According to hybrid DFT (HSE06), Li₂CrOF₅ (space group Cm, #8) has a calculated band gap of 4.34 eV.

At the TPSS level, IBr (space group Cmcm) shows a calculated band gap of 1.54 eV.

According to DFT (r2SCAN), MgYIr2Ga2 (space group P-3m1) (+2% biaxial strain in the (0001) plane) has a calculated band gap of 0.00 eV.

According to DFT-PBEsol, LiRhF₆ (space group R3̄, #148) has a calculated band gap of 0.00 eV.

At the DFT (r2SCAN) level, In₄GaAlAs₆ (space group P3m1, #156) shows a calculated band gap of 0.26 eV.

According to WC, Cd2PAt (space group I-42d) has a calculated band gap of 0.57 eV.

At the HSE06+D3(BJ) level, Hg₃Sb₂I₂ (space group P1̄, #2) shows a calculated band gap of 0.00 eV.

At the DFT-PBEsol level, Na₂LiSbS₄ (space group P4̄2m, #111) shows a calculated band gap of 2.69 eV.